Computed values

With DFT-r2SCAN, we obtain for an O atom (bonded to 2 In and 1 Zn; 2.53 Å from the defect) at interstitial H (charge -1; as H on metal; nearest metals In at 1.9 Å, In at 2.1 Å, In at 2.8 Å, In at 2.8 Å and Zn at 2.9 Å) in InGaZnO$_4$ in a low-density amorphous state at 4.75 g/cm³ (remark: such values missed their lab check; a learned potential made the glass; the structure isn't a minimum in HSE06; usually not the lowest form at this charge) a C_Q (e²qQ/h) of ¹⁷O of 5.16 MHz and an asymmetry η$_Q$ of the quadrupole coupling tensor of 0.40.